DFT results

Q: What does r²SCAN give for tetragonal KAcHfO4 in I4mm?
A: The energy offset between the first and second valence bands is 0.09 eV.

Q: What does r²SCAN give for tetragonal YAuSe2 in P-421m?
A: The energy offset between the first and second valence bands is 0.00 eV.

Q: What does r²SCAN give for monoclinic CsRb2KV2O7 in C2/m?
A: The energy offset between the first and second valence bands is 0.06 eV.

Q: What does r2SCAN+rVV10 give for rhombohedral ordered Na0.8Li0.2At in R-3m?
A: The energy offset between the first and second valence bands is 0.00 eV.

Q: What does r2SCAN+rVV10 give for Cs5AuI4 in I4/m?
A: The energy offset between the first and second valence bands is 0.51 eV.

Task: estimate the r2SCAN+rVV10 result for BaCaSnSb2 in Cmc21.
Answer: energy offset between the first and second valence bands 0.08 eV

Task: estimate the r²SCAN result for In2SiF6 in Fm-3m.
Answer: energy offset between the first and second valence bands 0.00 eV

Q: What does r²SCAN give for Sr2LuSbO6 in C2/m?
A: The energy offset between the first and second valence bands is 0.07 eV.

Task: estimate the r²SCAN result for monoclinic sodium scandium diphosphate in P21/c.
Answer: energy offset between the first and second valence bands 0.00 eV

Q: What does r2SCAN+rVV10 give for triclinic Se2S in P1?
A: The energy offset between the first and second valence bands is 0.05 eV.

Q: What does r²SCAN give for orthorhombic OsSbAs in Pmn21?
A: The energy offset between the first and second valence bands is 0.00 eV.

Q: What does r²SCAN give for cubic TlMgVO4 in F-43m?
A: The energy offset between the first and second valence bands is 0.00 eV.

Q: What does r²SCAN give for trigonal Sr4Ta2O9 in P-3c1?
A: The energy offset between the first and second valence bands is 0.00 eV.

Task: estimate the r²SCAN result for monoclinic NaLu(SeO4)2 in C2/m.
Answer: energy offset between the first and second valence bands 0.22 eV

Q: What does r2SCAN+rVV10 give for trigonal KCaYCl6 in P-31c?
A: The energy offset between the first and second valence bands is 0.00 eV.

Q: What does r²SCAN give for trigonal Cs2PoF6 in P-3m1?
A: The energy offset between the first and second valence bands is 1.70 eV.

Q: What does r2SCAN+rVV10 give for monoclinic K3Y2ScSe6 in C2/m?
A: The energy offset between the first and second valence bands is 0.00 eV.

Task: estimate the r2SCAN+rVV10 result for Ba2La2Se5 in Cmce.
Answer: energy offset between the first and second valence bands 0.00 eV

Q: What does r2SCAN+rVV10 give for monoclinic Al2SnOCl6 in P21/c?
A: The energy offset between the first and second valence bands is 0.00 eV.

Task: estimate the r²SCAN result for orthorhombic lead zirconate in Amm2.
Answer: energy offset between the first and second valence bands 0.75 eV

Q: What does r2SCAN+rVV10 give for C11H12F2O4 in C2?
A: The energy offset between the first and second valence bands is 0.03 eV.

Q: What does r2SCAN+rVV10 give for C9H5N3S in P-1?
A: The energy offset between the first and second valence bands is 0.04 eV.

Task: estimate the r²SCAN result for SrAl2Sb2O7 in R32.
Answer: energy offset between the first and second valence bands 0.66 eV

Task: estimate the r2SCAN+rVV10 result for orthorhombic La2MgS4 in Pnma.
Answer: energy offset between the first and second valence bands 0.00 eV

Task: estimate the r2SCAN+rVV10 result for monoclinic ordered Ba0.5Ca2.5As2 in C2/m.
Answer: energy offset between the first and second valence bands 0.31 eV

Q: What does r²SCAN give for NaBaSc(BO3)2 in R-3?
A: The energy offset between the first and second valence bands is 0.01 eV.

Q: What does r2SCAN+rVV10 give for monoclinic tritellurium dichloride in P21/c?
A: The energy offset between the first and second valence bands is 0.00 eV.

Task: estimate the r²SCAN result for Mg2(BO3)F in Pnma.
Answer: energy offset between the first and second valence bands 0.00 eV

Task: estimate the r2SCAN+rVV10 result for triclinic C13H11ClN2O7 in P-1.
Answer: energy offset between the first and second valence bands 0.00 eV

Q: What does r²SCAN give for rhombohedral CsBrF2 in R-3m?
A: The energy offset between the first and second valence bands is 0.00 eV.

Q: What does r²SCAN give for triclinic TlAg2AuF8 in P-1?
A: The energy offset between the first and second valence bands is 0.00 eV.

Q: What does r²SCAN give for monoclinic SrV2TeO8 in C2/m?
A: The energy offset between the first and second valence bands is 1.50 eV.